alpha-Sn, (111) facet, 11.5 Å thick hydrogen-passivated film by PBEsol+D3(BJ) => E_vac − EF 4.6 eV
CaC2-type LaC2, (001) facet, 9.8 Å thick by PBE+D3(BJ) => E_vac − EF 4.1 eV